Computed values

CsCl-type InSe; GW (G0W0@PBEsol); D(E) averaged from about 0.2 eV below to about 0.2 eV above EF 0.380 states/eV per atom; Fermi velocity averaged over the Fermi surface 7.918 10⁵ m/s
CdGeAs2 [Ama2, #40]; PBEsol; volume per atom 25.4 Å3/atom
ZrNb2WS8 [P3m1]; rev-vdW-DF2; D(E) averaged from about 0.4 eV below to about 0.4 eV above EF 0.458 states/eV per atom
Ni [Fm-3m, #225], +0.5% biaxial strain parallel to (110); LDA (VWN); net spin moment 0.59 μB/atom [experiment: unstrained Ni (Fm-3m): saturation moment per atom 0.6 μB (bulk)]
Be2Hf [P6/mmm, #191]; PBEsol (remark: without LO-TO splitting); highest phonon wavenumber at q = 0 (without LO–TO splitting) 629 cm⁻¹
CrCoPt6 [P4mm, #99], +2% biaxial strain parallel to (001), zero out-of-plane strain; HSE06; D(E) averaged from about 0.4 eV below to about 0.4 eV above EF 0.599 states/eV per atom; largest atomic spin magnetic moment 3.500 μB
Co2PdSe4 [P-1, #2], P-1 configuration; MACE-MPA-0 (machine-learned potential); isotropic aggregate VS 1.894 km s⁻¹; ΘD (elastic) 241.3 K
CoNi2Zn [P4mm, #99]; MACE-MPA-0 (machine-learned potential); lowest zone-centre optic mode frequency (negative when imaginary) 129.9 cm⁻¹
PtSbS [P213, #198]; PBEsol; D(E) averaged from about 0.4 eV below to about 0.4 eV above EF 0.424 states/eV per atom
Ti6CSe2 [C2/m, #12], -3.6% biaxial strain parallel to (001); r²SCAN; volume per atom 14.3 Å3/atom
PtTi [R-3m, #166]; EAM (force field); energy relative to the P213 phase -94.15 meV atom⁻¹
GaAl4AsSb4 [Imm2, #44], P = 1 GPa; PBEsol; electron effective mass 0.09 m₀
NbAg2 [P6/mmm, #191]; BLYP; lowest zone-centre optic mode frequency (negative when imaginary) 48.04 cm⁻¹
W2Mo8AlNi [P-1]; r2SCAN+rVV10; D(E) averaged from about 0.4 eV below to about 0.4 eV above EF 0.784 states/eV per atom
Y5Ti3N8 [R-3m, #166], +1.6% strain applied along the [1-100] axis; HISS; volume per atom 12.3 Å3/atom
Mg2Zn3S2Se3 [Imm2, #44], -1% biaxial strain parallel to (010); vdW-DF2; reciprocal of the direction-averaged inverse hole effective mass 0.486 m₀
HfNb3CN2 [Imm2, #44]; PET-OMAD-S (machine-learned potential); volume per atom 12.2 Å3/atom
Zr2Fe8SiGe3 [Amm2], spins ferromagnetic; LDA; net spin moment 0.74 μB/atom
Cu5Sn [Cmmm, #65]; PBEsol; D(E) averaged from about 0.2 eV below to about 0.2 eV above EF 0.285 states/eV per atom
Bi2InO4F [C2/m], -1.6% biaxial strain in the (001) plane; HSE06; calculated band gap Eg 3.43 eV
D022 VAl3, under +3.6% shear between [100] and [001]; r²SCAN; R(589 nm) 53.98 %; refractive index n (λ = 589 nm) 5.292; Im(ñ) at 589 nm 2.531; refractive index n (λ = 193 nm) 1.073; Im(ñ) at 193 nm 3.277
MgYCu2 [P63/mmc, #194], P = 5 GPa; PBEsol; volume per atom 17.1 Å3/atom
A15 V3Pb; WC; D(E) averaged from about 0.2 eV below to about 0.2 eV above EF 1.528 states/eV per atom
BiTaO4 [I41/amd]; PBEsol; strong-absorption edge at α = 10 × 10⁴ cm⁻¹ 4.066 eV; R(589 nm) 17.27 %; refractive index n (λ = 589 nm) 2.422; Im(ñ) at 589 nm 0.000; refractive index n (λ = 193 nm) 2.655; Im(ñ) at 193 nm 1.827